Relaxed structures from a DFT study of an Al vacancy near the interface of pseudomorphic Al0.5Ga0.5N on GaN(0001)

They can include metastable forms and reference structures, such as a clean host or a free molecule. Learned potentials proposed many of the starting structures, and made any amorphous part.

A periodic cell (Al39Ga120N160, charge +1), relaxed in r2SCAN:
319
Lattice="12.7344 0 0 0 11.0283 0 0 0 25.6158" pbc="T T T"
N 3.18 1.848 0.676
N 6.367 1.849 0.723
N 9.55 1.847 0.677
N 0.002 1.85 0.722
N 1.59 4.607 0.675
N 4.775 4.608 0.725
N 7.957 4.605 0.683
N 11.145 4.609 0.724
N 3.185 7.368 0.722
N 6.364 7.364 0.68
N 9.553 7.365 0.725
N 12.732 7.367 0.676
N 1.593 10.124 0.721
N 4.771 10.121 0.672
N 7.96 10.121 0.724
N 11.143 10.12 0.672
Ga 4.768 0.926 1.34
Ga 11.137 0.926 1.339
Ga 3.176 3.684 1.339
Ga 9.546 3.683 1.34
Ga 1.586 6.443 1.337
Ga 7.953 6.441 1.341
Ga 6.36 9.199 1.339
Ga 12.729 9.2 1.34
Ga 1.597 0.934 1.353
Ga 7.964 0.933 1.351
Ga 0.005 3.691 1.351
Ga 6.371 3.689 1.352
Ga 4.779 6.448 1.352
Ga 11.148 6.448 1.351
Ga 3.188 9.206 1.352
Ga 9.557 9.205 1.351
N 1.592 0.923 3.307
N 4.771 0.921 3.299
N 7.958 0.923 3.306
N 11.139 0.921 3.298
N 0.001 3.68 3.305
N 3.179 3.677 3.299
N 6.366 3.679 3.308
N 9.547 3.677 3.299
N 1.588 6.435 3.297
N 4.774 6.437 3.307
N 7.955 6.435 3.301
N 11.143 6.437 3.306
N 3.183 9.195 3.306
N 6.362 9.193 3.299
N 9.551 9.195 3.306
N 12.731 9.193 3.299
Ga 3.183 1.841 3.942
Ga 6.364 1.839 3.939
Ga 9.55 1.84 3.941
Ga 12.731 1.84 3.938
Ga 1.591 4.598 3.941
Ga 4.772 4.596 3.938
Ga 7.958 4.597 3.941
Ga 11.14 4.596 3.937
Ga -0.001 7.355 3.94
Ga 3.18 7.354 3.937
Ga 6.365 7.356 3.941
Ga 9.548 7.354 3.936
Ga 1.589 10.111 3.938
Ga 4.774 10.113 3.942
Ga 7.956 10.112 3.938
Ga 11.141 10.113 3.941
N 3.181 1.831 5.901
N 6.362 1.831 5.901
N 9.548 1.831 5.901
N 12.731 1.831 5.898
N 1.589 4.588 5.901
N 4.771 4.588 5.9
N 7.956 4.588 5.901
N 11.14 4.587 5.898
N 3.18 7.346 5.898
N 6.363 7.348 5.901
N 9.548 7.347 5.897
N 12.732 7.346 5.899
N 1.589 10.103 5.899
N 4.772 10.105 5.901
N 7.955 10.104 5.899
N 11.14 10.105 5.9
Ga 1.588 0.912 6.534
Ga 4.771 0.913 6.538
Ga 7.955 0.913 6.535
Ga 11.14 0.913 6.535
Ga 3.18 3.668 6.536
Ga 6.363 3.668 6.534
Ga 9.548 3.669 6.533
Ga 12.731 3.667 6.534
Ga 1.589 6.425 6.533
Ga 4.771 6.425 6.533
Ga 7.956 6.427 6.53
Ga 11.139 6.425 6.53
Ga 3.18 9.183 6.532
Ga 6.363 9.185 6.535
Ga 9.547 9.184 6.532
Ga 12.73 9.184 6.531
N 1.587 0.902 8.497
N 4.767 0.905 8.501
N 7.953 0.907 8.5
N 11.141 0.907 8.497
N 3.178 3.656 8.499
N 6.361 3.66 8.499
N 9.547 3.661 8.495
N 12.732 3.657 8.499
N 1.589 6.415 8.494
N 4.77 6.416 8.497
N 7.954 6.419 8.49
N 11.137 6.415 8.493
N 3.18 9.176 8.496
N 6.359 9.179 8.497
N 9.546 9.178 8.495
N 12.728 9.175 8.491
Ga -0.001 1.819 9.135
Ga 3.175 1.819 9.136
Ga 6.359 1.821 9.133
Ga 9.549 1.823 9.128
Ga 1.589 4.576 9.129
Ga 4.767 4.576 9.129
Ga 7.956 4.581 9.121
Ga 11.14 4.575 9.127
Ga 3.178 7.337 9.125
Ga 6.363 7.338 9.12
Ga 9.546 7.337 9.121
Ga 12.73 7.336 9.117
Ga 1.586 10.091 9.123
Ga 4.768 10.097 9.133
Ga 7.953 10.095 9.127
Ga 11.139 10.097 9.125
N 0.006 1.805 11.107
N 3.165 1.806 11.106
N 6.352 1.812 11.104
N 9.553 1.816 11.094
N 1.589 4.565 11.095
N 4.76 4.564 11.097
N 7.957 4.575 11.082
N 11.143 4.562 11.094
N 3.177 7.33 11.09
N 6.363 7.334 11.081
N 9.545 7.331 11.084
N 12.73 7.327 11.076
N 1.582 10.076 11.084
N 4.763 10.095 11.104
N 7.95 10.09 11.092
N 11.141 10.096 11.089
Ga 1.585 0.863 11.743
Ga 4.755 0.904 11.745
Ga 7.956 0.902 11.718
Ga 11.146 0.902 11.736
Ga 0.001 3.642 11.728
Ga 3.172 3.64 11.74
Ga 6.364 3.657 11.713
Ga 9.545 3.654 11.723
Ga 1.584 6.406 11.71
Ga 4.772 6.408 11.704
Ga 7.953 6.412 11.716
Ga 11.139 6.406 11.702
Ga 3.167 9.168 11.723
Ga 6.357 9.17 11.72
Ga 9.548 9.171 11.706
Ga 12.729 9.161 11.717
N 1.612 0.822 13.726
N 4.704 0.895 13.742
N 7.988 0.925 13.682
N 11.139 0.892 13.726
N 0.04 3.639 13.702
N 3.136 3.602 13.729
N 9.518 3.635 13.695
N 6.395 3.672 13.671
N 1.557 6.382 13.678
N 4.807 6.415 13.662
N 7.924 6.396 13.687
N 11.165 6.41 13.658
N 12.684 9.124 13.678
N 3.198 9.173 13.69
N 6.324 9.158 13.693
N 9.579 9.192 13.666
Al 12.723 7.308 14.247
Ga 0.06 1.783 14.328
Al 3.105 1.782 14.32
Ga 6.354 1.822 14.285
Al 9.563 1.821 14.276
Al 1.589 4.576 14.274
Ga 4.771 4.561 14.278
Al 7.958 4.576 14.267
Ga 11.144 4.561 14.281
Ga 3.185 7.308 14.258
Al 6.364 7.332 14.258
Ga 9.551 7.331 14.268
Al 4.758 10.089 14.259
Ga 7.957 10.092 14.274
Al 11.146 10.086 14.255
Ga 1.559 9.996 14.433
N 12.695 7.298 16.14
N 6.349 1.835 16.249
N 9.569 1.803 16.176
N 1.565 4.615 16.166
N 4.796 4.584 16.24
N 7.928 4.559 16.165
N 11.191 4.582 16.244
N 3.23 7.326 16.22
N 6.335 7.326 16.156
N 9.585 7.361 16.228
N 4.707 10.088 16.154
N 7.996 10.12 16.234
N 11.159 10.085 16.151
N 2.899 1.82 16.306
N 0.273 1.862 16.368
Ga 0.105 9.183 16.686
Ga 4.707 0.888 16.831
Al 7.968 0.914 16.799
Ga 11.202 0.88 16.823
Al 0.053 3.737 16.841
Ga 3.142 3.728 16.842
Al 6.367 3.668 16.808
Ga 9.553 3.664 16.814
Ga 1.579 6.446 16.8
Al 4.795 6.416 16.799
Ga 7.957 6.423 16.802
Al 11.147 6.429 16.795
Al 3.218 9.115 16.76
Ga 6.368 9.179 16.799
Al 9.578 9.187 16.79
N 1.596 1.13 16.885
N 1.629 1.101 18.432
N 3.206 9.252 18.63
N 7.998 0.959 18.686
N 6.404 3.716 18.696
N 0.04 3.766 18.712
N 4.814 6.486 18.688
N 11.181 6.486 18.685
N 9.596 9.233 18.679
N 12.732 9.217 18.675
N 4.735 0.928 18.761
N 11.127 0.929 18.757
N 3.159 3.73 18.779
N 9.524 3.679 18.767
N 7.929 6.434 18.758
N 1.564 6.455 18.754
N 6.333 9.195 18.751
Ga 1.596 10.175 19.225
Al 3.202 1.915 19.282
Ga 6.384 1.865 19.334
Al 9.548 1.858 19.33
Ga 12.727 1.917 19.291
Ga 4.801 4.641 19.348
Al 7.958 4.613 19.336
Ga 11.141 4.644 19.345
Al 0.002 7.391 19.306
Ga 3.19 7.384 19.325
Al 6.369 7.373 19.331
Ga 9.56 7.38 19.33
Al 4.771 10.132 19.318
Ga 7.974 10.132 19.328
Al 11.154 10.127 19.302
Al 1.591 4.649 19.357
N 3.132 1.843 21.168
N 9.519 1.838 21.216
N 0.046 1.883 21.245
N 1.558 4.614 21.232
N 7.925 4.596 21.223
N 6.334 7.355 21.218
N 12.702 7.372 21.198
N 4.739 10.112 21.2
N 11.115 10.11 21.193
N 1.628 10.188 21.201
N 6.396 1.877 21.287
N 4.809 4.641 21.298
N 11.174 4.642 21.295
N 3.216 7.407 21.276
N 9.583 7.394 21.286
N 7.993 10.149 21.283
Ga 4.758 0.937 21.846
Ga 11.14 0.934 21.845
Al 1.597 0.955 21.848
Ga 0.001 9.223 21.837
Al 3.184 9.231 21.838
Al 7.965 0.942 21.863
Al 0.007 3.709 21.859
Ga 3.174 3.698 21.858
Al 6.374 3.701 21.87
Ga 9.543 3.693 21.868
Ga 1.581 6.468 21.864
Al 4.781 6.466 21.867
Ga 7.953 6.45 21.867
Al 11.151 6.468 21.861
Ga 6.36 9.208 21.86
Al 9.561 9.216 21.856
N 1.628 0.961 23.737
N 0.036 3.712 23.749
N 3.212 9.238 23.733
N 9.591 9.232 23.749
N 4.735 0.92 23.802
N 11.114 0.919 23.802
N 7.995 0.958 23.754
N 3.15 3.672 23.811
N 6.403 3.715 23.759
N 9.518 3.675 23.821
N 1.558 6.437 23.815
N 7.926 6.433 23.821
N 4.809 6.477 23.756
N 11.183 6.477 23.753
N 6.331 9.191 23.814
N 12.709 9.196 23.795
Ga 0.006 1.859 24.389
Al 3.18 1.854 24.396
Ga 6.371 1.858 24.389
Al 9.55 1.853 24.395
Al 1.589 4.612 24.393
Ga 4.78 4.617 24.391
Al 7.957 4.611 24.402
Ga 11.149 4.618 24.39
Al -0.001 7.375 24.395
Ga 3.187 7.381 24.388
Al 6.364 7.37 24.4
Ga 9.558 7.375 24.391
Ga 1.597 10.136 24.389
Al 4.769 10.128 24.39
Ga 7.966 10.13 24.39
Al 11.144 10.127 24.39

A periodic cell (Al39Ga120N160, charge +1), relaxed in r2SCAN:
319
Lattice="12.7344 0 0 0 11.0283 0 0 0 25.6158" pbc="T T T"
N 0.002 1.838 0.723
N 3.179 1.836 0.676
N 6.367 1.839 0.727
N 9.549 1.837 0.682
N 1.589 4.594 0.68
N 4.776 4.596 0.727
N 7.956 4.594 0.683
N 11.144 4.596 0.727
N 3.184 7.354 0.726
N 6.364 7.351 0.683
N 9.552 7.353 0.728
N 12.732 7.352 0.681
N 1.592 10.111 0.723
N 4.772 10.108 0.68
N 7.96 10.11 0.728
N 11.14 10.108 0.681
Ga 1.596 0.922 1.347
Ga 4.768 0.916 1.334
Ga 7.964 0.922 1.348
Ga 11.137 0.916 1.335
Ga 0.004 3.678 1.347
Ga 3.177 3.672 1.334
Ga 6.372 3.679 1.348
Ga 9.545 3.673 1.336
Ga 1.585 6.43 1.335
Ga 4.78 6.436 1.348
Ga 7.953 6.43 1.337
Ga 11.147 6.436 1.348
Ga 3.187 9.194 1.347
Ga 6.361 9.187 1.336
Ga 9.555 9.193 1.348
Ga 12.729 9.188 1.335
N 1.591 0.921 3.301
N 4.77 0.919 3.294
N 7.958 0.922 3.302
N 11.138 0.919 3.294
N -0.001 3.678 3.301
N 3.179 3.676 3.293
N 6.366 3.678 3.302
N 9.546 3.676 3.295
N 1.587 6.433 3.294
N 4.774 6.435 3.302
N 7.954 6.433 3.296
N 11.142 6.435 3.302
N 3.182 9.193 3.301
N 6.362 9.191 3.295
N 9.55 9.193 3.303
N 12.73 9.191 3.294
Ga 3.181 1.84 3.935
Ga 6.362 1.839 3.931
Ga 9.549 1.84 3.935
Ga 12.73 1.839 3.931
Ga 1.589 4.596 3.934
Ga 4.771 4.596 3.931
Ga 7.957 4.597 3.935
Ga 11.139 4.595 3.931
Ga 3.179 7.353 3.931
Ga 6.364 7.354 3.935
Ga 9.546 7.352 3.932
Ga 12.732 7.354 3.934
Ga 1.587 10.11 3.931
Ga 4.772 10.111 3.935
Ga 7.954 10.11 3.931
Ga 11.14 10.111 3.935
N 3.181 1.84 5.889
N 6.364 1.84 5.888
N 9.548 1.84 5.889
N 12.731 1.84 5.887
N 1.589 4.597 5.889
N 4.772 4.597 5.888
N 7.957 4.597 5.89
N 11.14 4.597 5.888
N 3.18 7.354 5.888
N 6.365 7.354 5.89
N 9.548 7.353 5.888
N 12.732 7.354 5.889
N 1.589 10.111 5.887
N 4.772 10.112 5.89
N 7.955 10.111 5.887
N 11.14 10.111 5.89
Ga 1.589 0.921 6.525
Ga 4.773 0.921 6.525
Ga 7.956 0.92 6.525
Ga 11.141 0.921 6.525
Ga 3.182 3.678 6.525
Ga 6.365 3.678 6.525
Ga 9.549 3.678 6.525
Ga 12.732 3.678 6.525
Ga 1.59 6.436 6.524
Ga 4.773 6.435 6.525
Ga 7.957 6.435 6.526
Ga 11.14 6.435 6.525
Ga 3.18 9.192 6.525
Ga 6.365 9.192 6.525
Ga 9.548 9.191 6.524
Ga 12.733 9.192 6.525
N 1.588 0.921 8.48
N 4.771 0.922 8.479
N 7.955 0.921 8.48
N 11.139 0.922 8.478
N 3.181 3.678 8.479
N 6.364 3.678 8.481
N 9.547 3.679 8.479
N 12.731 3.678 8.481
N 1.589 6.436 8.478
N 4.771 6.436 8.481
N 7.955 6.435 8.479
N 11.139 6.435 8.481
N 3.179 9.193 8.481
N 6.364 9.192 8.478
N 9.546 9.191 8.479
N 12.732 9.193 8.479
Ga 3.179 1.841 9.116
Ga 6.362 1.84 9.117
Ga 9.548 1.841 9.115
Ga 12.73 1.839 9.118
Ga 1.589 4.599 9.113
Ga 4.771 4.597 9.117
Ga 7.956 4.598 9.117
Ga 11.137 4.596 9.118
Ga 3.178 7.354 9.118
Ga 6.365 7.355 9.116
Ga 9.546 7.353 9.118
Ga 12.732 7.355 9.116
Ga 1.586 10.112 9.118
Ga 4.772 10.111 9.113
Ga 7.954 10.11 9.117
Ga 11.139 10.111 9.113
N 3.181 1.841 11.071
N 6.362 1.839 11.072
N 9.549 1.842 11.067
N 12.729 1.838 11.075
N 1.592 4.601 11.065
N 4.772 4.597 11.073
N 7.959 4.597 11.07
N 11.137 4.596 11.074
N 0 7.356 11.068
N 3.179 7.354 11.075
N 6.367 7.355 11.069
N 9.545 7.352 11.073
N 1.586 10.113 11.076
N 4.776 10.111 11.065
N 7.953 10.109 11.072
N 11.14 10.111 11.063
Ga 1.589 0.923 11.711
Ga 4.772 0.918 11.709
Ga 7.958 0.92 11.703
Ga 11.136 0.917 11.712
Ga 0.001 3.68 11.702
Ga 3.179 3.681 11.709
Ga 6.366 3.678 11.706
Ga 9.547 3.676 11.716
Ga 1.588 6.436 11.717
Ga 4.775 6.437 11.705
Ga 7.955 6.433 11.716
Ga 11.142 6.437 11.704
Ga 3.182 9.195 11.703
Ga 6.363 9.19 11.715
Ga 9.549 9.192 11.703
Ga 12.727 9.193 11.713
N 0.034 3.702 13.648
N 1.617 0.941 13.673
N 4.747 0.897 13.669
N 7.987 0.937 13.653
N 11.102 0.895 13.669
N 3.149 3.668 13.669
N 6.396 3.694 13.658
N 9.52 3.659 13.682
N 1.56 6.423 13.683
N 7.926 6.414 13.68
N 4.807 6.454 13.655
N 11.172 6.453 13.655
N 3.216 9.213 13.651
N 6.335 9.172 13.679
N 9.576 9.206 13.655
N 12.693 9.175 13.672
Al 3.185 1.844 14.261
Ga 6.364 1.837 14.273
Al 9.549 1.837 14.259
Ga 12.73 1.838 14.29
Al 1.592 4.601 14.262
Ga 4.774 4.597 14.277
Al 7.958 4.594 14.263
Ga 11.146 4.596 14.275
Al -0.001 7.358 14.262
Ga 3.185 7.36 14.278
Al 6.367 7.353 14.262
Ga 9.549 7.352 14.274
Ga 1.586 10.119 14.294
Al 4.775 10.111 14.262
Ga 7.957 10.111 14.273
Al 11.136 10.109 14.258
N 3.375 1.946 16.106
N 9.486 1.819 16.157
N 6.418 1.855 16.231
N 12.519 1.988 16.172
N 1.564 4.585 16.161
N 4.829 4.635 16.234
N 7.927 4.577 16.16
N 11.158 4.632 16.233
N 3.232 7.35 16.235
N 6.342 7.337 16.159
N 12.687 7.312 16.16
N 9.572 7.372 16.234
N 1.615 9.867 16.176
N 4.751 10.086 16.162
N 7.987 10.122 16.234
N 11.096 10.084 16.159
Ga 4.774 0.896 16.821
Al 7.959 0.905 16.811
Ga 11.118 0.897 16.814
Al 0.004 3.715 16.814
Ga 3.181 3.692 16.815
Al 6.375 3.677 16.8
Ga 9.543 3.671 16.803
Ga 1.589 6.439 16.803
Al 4.797 6.438 16.806
Ga 7.95 6.427 16.805
Al 11.13 6.445 16.809
Al 3.215 9.176 16.814
Ga 6.365 9.182 16.807
Al 9.546 9.189 16.802
Ga 12.705 9.181 16.814
N 7.995 0.933 18.701
N 0.035 3.708 18.705
N 6.406 3.694 18.696
N 4.818 6.456 18.7
N 11.172 6.454 18.7
N 3.229 9.204 18.706
N 9.583 9.209 18.697
N 4.76 0.896 18.774
N 11.099 0.894 18.77
N 3.16 3.672 18.771
N 9.52 3.655 18.764
N 1.561 6.417 18.765
N 7.928 6.413 18.766
N 6.338 9.17 18.768
N 12.691 9.163 18.771
N 1.626 0.935 18.942
Ga 6.385 1.844 19.339
Al 9.541 1.835 19.337
Al 3.213 1.854 19.318
Ga 12.721 1.852 19.307
Al 1.592 4.597 19.338
Ga 4.794 4.606 19.337
Al 7.957 4.592 19.334
Ga 11.143 4.603 19.339
Ga 3.196 7.349 19.338
Al 12.727 7.343 19.336
Al 6.368 7.35 19.338
Ga 9.555 7.356 19.34
Ga 1.597 10.087 19.31
Al 4.778 10.104 19.342
Ga 7.967 10.11 19.341
Al 11.133 10.102 19.34
N 3.161 1.824 21.234
N 9.513 1.817 21.229
N 1.558 4.576 21.23
N 7.925 4.574 21.227
N 6.335 7.331 21.23
N 12.698 7.327 21.229
N 4.744 10.087 21.233
N 11.105 10.086 21.232
N 0.02 1.86 21.301
N 6.403 1.856 21.3
N 4.812 4.614 21.299
N 11.171 4.615 21.299
N 3.218 7.365 21.299
N 9.581 7.37 21.3
N 1.622 10.112 21.302
N 7.991 10.126 21.302
Al 1.596 0.92 21.834
Ga 4.778 0.909 21.866
Al 7.965 0.92 21.869
Ga 11.127 0.911 21.864
Al 0.002 3.686 21.863
Ga 3.178 3.682 21.864
Al 6.375 3.678 21.868
Ga 9.541 3.671 21.867
Ga 1.584 6.43 21.867
Al 4.784 6.435 21.868
Ga 7.951 6.426 21.867
Al 11.144 6.435 21.868
Al 3.195 9.185 21.864
Ga 6.363 9.182 21.869
Al 9.553 9.19 21.87
Ga 12.72 9.178 21.864
N 1.627 0.938 23.744
N 4.741 0.899 23.824
N 7.995 0.939 23.764
N 11.108 0.899 23.824
N 0.035 3.695 23.76
N 3.15 3.656 23.824
N 6.404 3.697 23.763
N 9.516 3.656 23.826
N 1.557 6.412 23.825
N 7.924 6.412 23.826
N 4.811 6.454 23.763
N 11.178 6.453 23.763
N 3.218 9.21 23.76
N 6.333 9.169 23.827
N 9.585 9.21 23.764
N 12.7 9.169 23.825
Ga 0.007 1.839 24.384
Al 3.178 1.835 24.39
Ga 6.374 1.842 24.39
Al 9.547 1.837 24.398
Al 1.588 4.593 24.396
Ga 4.782 4.598 24.39
Al 7.956 4.593 24.4
Ga 11.146 4.597 24.389
Al 6.365 7.349 24.4
Al 12.731 7.348 24.398
Ga 3.188 7.353 24.39
Ga 9.555 7.354 24.391
Ga 1.596 10.114 24.384
Al 4.773 10.106 24.396
Ga 7.964 10.112 24.392
Al 11.138 10.106 24.397

A periodic cell (Al39Ga120N160, charge +4, net moment 1 μB), relaxed in HSE06:
319
Lattice="12.7344 0 0 0 11.0283 0 0 0 25.6158" pbc="T T T"
N 3.168 1.84 0.685
N 6.353 1.842 0.733
N 9.537 1.84 0.691
N 12.728 1.842 0.731
N 1.581 4.596 0.686
N 4.763 4.598 0.732
N 7.944 4.598 0.693
N 11.136 4.599 0.735
N 3.174 7.359 0.739
N 6.353 7.356 0.692
N 9.542 7.357 0.736
N 12.723 7.356 0.695
N 1.583 10.118 0.733
N 4.761 10.116 0.688
N 7.948 10.114 0.737
N 11.131 10.113 0.692
Ga 1.587 0.927 1.369
Ga 4.757 0.921 1.354
Ga 7.952 0.927 1.364
Ga 11.127 0.921 1.352
Ga 3.167 3.675 1.353
Ga 6.36 3.682 1.365
Ga 9.535 3.677 1.35
Ga 12.73 3.682 1.365
Ga 1.576 6.431 1.353
Ga 4.771 6.438 1.365
Ga 7.943 6.434 1.351
Ga 11.137 6.439 1.365
Ga 3.179 9.2 1.367
Ga 6.35 9.192 1.352
Ga 9.545 9.197 1.364
Ga 12.719 9.192 1.354
N 1.59 0.924 3.318
N 4.766 0.922 3.31
N 7.954 0.924 3.313
N 11.138 0.922 3.306
N -0.001 3.678 3.315
N 3.176 3.675 3.309
N 6.362 3.679 3.316
N 9.544 3.678 3.303
N 1.585 6.432 3.307
N 4.772 6.434 3.314
N 7.952 6.435 3.304
N 11.14 6.437 3.313
N 3.18 9.196 3.317
N 6.358 9.193 3.306
N 9.548 9.194 3.312
N 12.73 9.193 3.307
Ga 3.18 1.841 3.949
Ga 6.361 1.839 3.941
Ga 9.547 1.842 3.938
Ga 12.73 1.839 3.942
Ga 1.589 4.596 3.945
Ga 4.769 4.595 3.941
Ga 7.957 4.598 3.938
Ga 11.137 4.597 3.935
Ga 3.178 7.353 3.935
Ga 6.364 7.355 3.938
Ga 9.546 7.354 3.936
Ga 12.73 7.355 3.939
Ga 1.586 10.113 3.943
Ga 4.772 10.114 3.945
Ga 7.955 10.111 3.935
Ga 11.139 10.113 3.939
N 0.005 1.837 5.909
N 3.185 1.84 5.918
N 6.366 1.836 5.908
N 9.554 1.84 5.898
N 1.597 4.594 5.91
N 4.772 4.593 5.908
N 7.962 4.596 5.898
N 11.143 4.596 5.896
N 0.001 7.353 5.899
N 3.184 7.353 5.896
N 6.37 7.353 5.896
N 9.553 7.354 5.897
N 1.592 10.115 5.909
N 4.778 10.115 5.91
N 7.963 10.11 5.895
N 11.143 10.111 5.898
Ga 1.594 0.921 6.532
Ga 4.777 0.922 6.531
Ga 7.966 0.918 6.516
Ga 11.142 0.918 6.517
Ga 3.185 3.676 6.533
Ga 6.373 3.679 6.515
Ga 9.554 3.677 6.519
Ga 12.732 3.679 6.518
Ga 1.592 6.437 6.515
Ga 4.778 6.437 6.513
Ga 7.963 6.434 6.516
Ga 11.142 6.433 6.518
Ga 3.185 9.188 6.514
Ga 6.375 9.19 6.513
Ga 9.553 9.19 6.518
Ga 12.731 9.19 6.517
N 1.605 0.922 8.531
N 4.779 0.924 8.526
N 7.974 0.917 8.486
N 11.15 0.918 8.484
N 0.002 3.677 8.489
N 3.189 3.67 8.529
N 6.38 3.678 8.485
N 9.56 3.673 8.488
N 1.596 6.435 8.483
N 4.784 6.436 8.483
N 7.969 6.433 8.483
N 11.147 6.43 8.488
N 0.001 9.19 8.485
N 3.19 9.184 8.485
N 6.382 9.189 8.48
N 9.56 9.191 8.489
Ga 3.194 1.838 9.119
Ga 6.396 1.845 9.088
Ga 9.565 1.839 9.103
Ga 12.725 1.845 9.095
Ga 1.582 4.605 9.091
Ga 4.798 4.604 9.087
Ga 7.975 4.599 9.097
Ga 11.145 4.596 9.107
Ga 3.19 7.345 9.095
Ga 0.001 7.351 9.094
Ga 6.383 7.352 9.092
Ga 9.557 7.353 9.101
Ga 1.595 10.089 9.089
Ga 4.79 10.09 9.081
Ga 7.971 10.108 9.101
Ga 11.147 10.112 9.102
N 6.411 1.844 11.066
N 9.578 1.84 11.082
N 12.727 1.845 11.075
N 1.579 4.611 11.07
N 4.806 4.608 11.065
N 7.98 4.595 11.069
N 11.153 4.589 11.087
N 0.003 7.349 11.067
N 3.192 7.34 11.072
N 6.391 7.35 11.065
N 9.561 7.353 11.076
N 1.595 10.076 11.068
N 4.801 10.08 11.054
N 7.974 10.11 11.078
N 11.154 10.121 11.08
N 3.203 1.837 11.289
Ga 1.522 0.863 11.625
Ga 4.884 0.862 11.624
Ga 3.193 3.779 11.631
Ga 8.001 0.915 11.686
Ga 11.15 0.919 11.715
Ga 0.003 3.676 11.699
Ga 6.396 3.683 11.676
Ga 9.56 3.675 11.699
Ga 1.588 6.45 11.691
Ga 4.801 6.45 11.675
Ga 7.976 6.429 11.691
Ga 11.147 6.43 11.683
Ga 3.204 9.175 11.666
Ga 6.399 9.173 11.688
Ga 9.566 9.189 11.686
Ga 12.722 9.172 11.686
Al 3.216 1.836 13.508
N 1.631 0.905 13.648
N 4.823 6.448 13.648
N 3.24 9.199 13.635
N 4.796 0.887 13.657
N 8.026 0.939 13.66
N 11.171 0.917 13.73
N 0.05 3.674 13.693
N 3.165 3.682 13.667
N 6.412 3.692 13.65
N 9.534 3.656 13.683
N 1.571 6.418 13.679
N 7.945 6.412 13.673
N 11.181 6.443 13.652
N 6.358 9.171 13.673
N 9.601 9.213 13.658
N 12.708 9.167 13.668
Ga 6.406 1.844 14.222
Al 1.599 4.604 14.228
Ga 4.803 4.598 14.222
Al 7.976 4.597 14.242
Ga 3.203 7.345 14.235
Al 6.39 7.349 14.226
Al 12.732 7.347 14.23
Ga 9.562 7.354 14.249
Ga 1.611 10.085 14.197
Al 4.795 10.096 14.21
Ga 7.982 10.109 14.247
Al 11.158 10.11 14.247
Ga 0.077 1.83 14.28
Al 9.586 1.845 14.252
Ga 11.145 4.596 14.25
N 1.547 4.611 16.147
N 7.928 4.57 16.15
N 6.358 7.329 16.135
N 12.676 7.318 16.143
N 1.62 9.796 16.127
N 4.757 10.074 16.131
N 9.571 1.828 16.162
N 6.428 1.86 16.205
N 4.82 4.611 16.206
N 11.161 4.612 16.223
N 3.237 7.341 16.219
N 9.575 7.375 16.22
N 7.996 10.136 16.224
N 11.114 10.102 16.163
N 0.156 1.849 16.401
Al 8.028 0.922 16.786
Al 6.391 3.684 16.797
Ga 9.537 3.678 16.808
Al 12.717 3.801 16.839
Ga 7.966 6.42 16.796
Al 11.115 6.438 16.787
Ga 1.562 6.504 16.793
Al 4.825 6.463 16.779
Al 3.25 9.139 16.794
Ga 6.42 9.14 16.793
Ga 12.659 9.147 16.797
Al 9.548 9.187 16.794
Ga 5.102 0.721 16.878
Ga 11.108 0.876 16.862
Ga 3.167 4.051 16.89
N 1.378 1.565 17.002
N 1.45 1.385 18.249
N 4.706 0.908 18.706
N 7.959 0.947 18.676
N 3.144 3.715 18.738
N 6.387 3.703 18.681
N 12.722 3.77 18.704
N 1.544 6.439 18.75
N 4.812 6.459 18.671
N 11.138 6.467 18.679
N 3.211 9.214 18.677
N 6.313 9.186 18.743
N 9.565 9.221 18.686
N 12.662 9.166 18.75
N 11.049 0.899 18.786
N 9.495 3.664 18.76
N 7.911 6.424 18.751
Al 3.204 1.907 19.255
Al 7.941 4.61 19.344
Al 12.675 7.313 19.349
Al 6.362 7.361 19.345
Ga 9.528 7.373 19.349
Ga 7.952 10.123 19.348
Ga 6.388 1.878 19.363
Al 9.488 1.852 19.359
Ga 12.564 1.943 19.354
Al 1.54 4.633 19.372
Ga 4.821 4.631 19.371
Ga 11.084 4.643 19.365
Ga 3.207 7.309 19.354
Ga 1.574 9.771 19.434
Al 4.759 10.095 19.362
Al 11.091 10.107 19.37
N 3.097 1.813 21.117
N 9.485 1.826 21.231
N 1.537 4.588 21.228
N 7.899 4.582 21.222
N 6.311 7.341 21.221
N 12.68 7.339 21.222
N 4.72 10.099 21.219
N 11.084 10.093 21.236
N 0.008 1.863 21.258
N 6.364 1.861 21.287
N 4.784 4.617 21.294
N 11.147 4.623 21.3
N 3.198 7.379 21.287
N 9.56 7.378 21.294
N 1.601 10.128 21.272
N 7.967 10.136 21.29
Al 1.569 0.937 21.857
Ga 4.732 0.922 21.869
Al 7.939 0.925 21.892
Ga 11.095 0.916 21.892
Ga 3.148 3.675 21.871
Al 6.358 3.689 21.892
Ga 9.511 3.679 21.895
Al 12.714 3.697 21.887
Ga 1.561 6.44 21.899
Al 4.77 6.445 21.894
Ga 7.929 6.433 21.888
Al 11.12 6.444 21.895
Al 3.196 9.193 21.903
Ga 6.346 9.188 21.89
Al 9.527 9.196 21.892
Ga 12.669 9.177 21.912
N 1.611 0.944 23.732
N 4.714 0.909 23.805
N 7.972 0.945 23.767
N 11.094 0.907 23.824
N 0.019 3.698 23.76
N 3.132 3.652 23.806
N 6.385 3.701 23.766
N 9.499 3.663 23.831
N 1.544 6.419 23.829
N 7.907 6.42 23.827
N 4.792 6.458 23.767
N 11.163 6.461 23.77
N 3.2 9.216 23.766
N 6.314 9.178 23.826
N 9.568 9.217 23.769
N 12.687 9.177 23.833
Al 3.159 1.839 24.416
Ga 6.352 1.847 24.411
Al 9.527 1.843 24.421
Ga 12.725 1.846 24.411
Al 1.572 4.594 24.416
Ga 4.764 4.6 24.411
Al 7.938 4.599 24.423
Ga 11.131 4.604 24.415
Ga 3.175 7.358 24.422
Al 6.348 7.355 24.422
Ga 9.539 7.361 24.416
Al 12.714 7.351 24.429
Ga 1.583 10.122 24.415
Al 4.756 10.116 24.418
Ga 7.947 10.119 24.417
Al 11.117 10.114 24.425
